With HSE06, we obtain for the (110) surface of TaCu5 (space group P4/mmm) (5.7 Å film) (remark: doubtful) a DOS within ~0.2 eV of EF of 0.375 states/eV per atom.